First-principles data

[r²SCAN] CsNi2B2 in #12: net moment = 0.00 μB per atom
[r2SCAN+rVV10] AuIn2AlAs2Te2 in #115: density = 6.18 g/cm³, cohesive energy = 3.33 eV/atom, states at Fermi level = 0.003 per eV per atom
[r2SCAN+rVV10] CsSnTe2 in #129, (201) face (remark: perhaps lowered by a distortion): surface energy = 0.18 J/m²
[HSE06] Li3GaO3 in #148: computed band gap = 5.81 eV
[HSE06] Ba3Si2Te6 in #167: computed least direct gap = 2.60 eV, computed band gap with spin-orbit coupling = 2.32 eV, density = 4.72 g/cm³, energy above competing phases = -3 meV/atom
[r²SCAN] InRe3N6 in P6322: energy of formation = -0.16 eV per atom
[r²SCAN] cobalt(II) pyrovanadate (Co2V2O7) in #14: largest atomic moment = 2.50 μB, magnetisation = 0.00 T, lead of parallel spins over the best other order = -6 meV per magnetic atom
[RPA on RPBE's orbitals, for r2SCAN's lowest face] Ni2CuSi in P4/mmm: surface energy by the RPA = 1.74 J/m²
[r²SCAN] Ni3Pd in #139: mean energy of a set of vacancies = 1.24 eV
[r2SCAN+rVV10] PtGeTe in #198: shear modulus = 76 GPa, Young's modulus = 191 GPa
[HSEsol] Li3TaSe4 in #217: computed band gap = 2.00 eV
[r²SCAN] NiP in Pbca: density = 5.96 g/cm³, energy above competing phases = 16 meV/atom, cohesive energy = 4.48 eV/atom, states at Fermi level = 0.29 per eV per atom